Simulation summary

[r2SCAN meta-GGA] CuSc2SbO6 in R3: conduction-band effective mass = 0.61 mₑ
[r2SCAN meta-GGA] Sn2InSr in P4/mmm: absorption cross section per particle volume (C_abs/V) for a small sphere immersed in water, 400 to 700 nm = 13 μm²/μm³, absorption cross section per particle volume (C_abs/V) for a small sphere immersed in water, 700 to 1350 nm = 2.6 μm²/μm³